- [Ru(OH)<sub>4</sub>(H<sub>2</sub>O)<sub>2</sub>](aq) + C<sub>5</sub>H<sub>8</sub>O<sub>2</sub> ⇌ [Ru(C<sub>5</sub>H<sub>7</sub>O<sub>2</sub>)(OH)<sub>3</sub>(H<sub>2</sub>O)](aq) + 2 H<sub>2</sub>O, ligand, in any protonation state: acetylacetonate: PBE0-D3(BJ)/SMD//B3LYP-D4 with 12 explicit outer waters (remark: not checked against measurements, and ωB97M-V/SMD's mean absolute error on binding constants is 2.5 log units) log10 of the equilibrium constant at 25 °C 7.8
- clean anatase TiO<sub>2</sub>(101) surface, N atom (bonded to 2 C and Si, and to Ti of the surface; one of 2 alike) of intact adsorbed SiH(NMe2)3, adsorbate coverage of 0.86 per nm²: r²SCAN ΔSCF on r²SCAN+rVV10 geometries (remark: not checked against measurements; at best metastable, as a reacted form is lower) core-level N 1s binding-energy shift (relative to N bonded to 2 C and Si in gaseous SiH(NMe2)3) 0.85 eV, initial-state part of the N 1s shift (relative to N bonded to 2 C and Si in gaseous SiH(NMe2)3) 2.38 eV, final-state (screening) part of the N 1s shift (relative to N bonded to 2 C and Si in gaseous SiH(NMe2)3) -1.53 eV
- a-InGaZnO<sub>4</sub> obtained at a quenching rate of 3 K ps⁻¹, In atom (bonded to 5 O; to 6 O without the defect; 3.65 Å from the defect) at an O vacancy with one H 2.2 Å away (charge -1; as H on metal; the missing O was bonded to 1 In, 1 Ga and 2 Zn; the metals nearest to the vacant site are Ga at 1.7 Å, Zn at 1.8 Å, Zn at 2.3 Å, In at 2.4 Å and Zn at 2.9 Å): HSE06 on r²SCAN geometries (remark: such values missed their lab check, which had only other elements; a learned potential made the glass; metals trap two of the electrons, and in HSE06 such forms are almost never as stable as charge +1) quadrupole coupling C_Q of ¹¹⁵In -285 MHz
- Cu impurity at a Σ19 [1-10](331) symmetric tilt GB in fcc Al, substitutional at the most open Al site, one solute per 0.87 nm²: r²SCAN (remark: this method missed its lab check) segregation energy from a substitutional site in bulk Al (negative if bound) 0.30 eV